At the PBEsol level, Hf2CoAuSn2 [R3m] shows an electron band mass of 1.02 mₑ. According to PBE, ordered Si0.5Ge2.5N4 [R-3m, rhombohedral] has an electron band mass of 0.32 mₑ. At the PBEsol level, Ti2SnSiO8 [I-4m2, tetragonal] shows an electron band mass of 1.15 mₑ. At the r²SCAN level, Mg2AlTaO6 [Fm-3m] shows an electron band mass of 0.34 mₑ. According to PBE, ordered FeTe0.5S1.5 [Pm, monoclinic] (remark: doubtful: the gap is so narrow that the bands may be inverted) has an electron band mass of 2.04 mₑ. At the r2SCAN+D4 level, Cd9Zn2HgS12 [Cm, monoclinic] shows an electron band mass of 0.16 mₑ. According to PBE+D3(BJ), a sheet of SnSSe [C2/m] (2 layers) (remark: doubtful) has an electron band mass of 0.34 mₑ. At the PBEsol level, Rb2KB2Ta3O12 [Amm2] shows an electron band mass of 0.54 mₑ. At the PBE level, Al3As2P [Cmc21, orthorhombic] (remark: doubtful) shows an electron band mass of 0.32 mₑ. At the r²SCAN level, Cs3P2Cl9 [P-3m1, trigonal] (remark: doubtful) shows an electron band mass of 0.58 mₑ. According to PBEsol, ordered AlAs0.6Sb0.4 [Cm, monoclinic] (remark: doubtful) has an electron band mass of 0.34 mₑ. According to PBEsol, YScAl2N4 [Cmmm, orthorhombic] has an electron band mass of 0.24 mₑ.